| crystal | system | method | remark | ALD window lower temperature limit, 50–400 °C scan [°C] |
|---|---|---|---|---|
| three-step thermal ALD of Rh on the Rh(111) surface with sequential RhH(CO)₄, O₂ and H₂ exposures | doses: 10 Pa for 2 s then 100 Pa for 10 s then 100 Pa for 10 s, with 5 s purges | a mean-field microkinetic model on rev-vdW-DF2 (worse than guessing on published processes) | this model missed its lab check; the model has no sink for the precursor's carbon, so any that stays limits growth; the precursor may go on decomposing, so the real window may end far lower; the film may be impure | 50 |